Q: What does r2SCAN meta-GGA give for Y₂Ge (yttrium germanide) (space group #189) (species: H2)?
A: The energy released on H₂ uptake is 2.40 eV per molecule and the first-step H₂ uptake by mass is 0.27 %.